Computed values

GGA-PBE gives rutile SnO2 (P42/mnm) a computed VBM–CBM gap of 0.68 eV. Experiment gives it a band gap of 3.6 eV (bulk).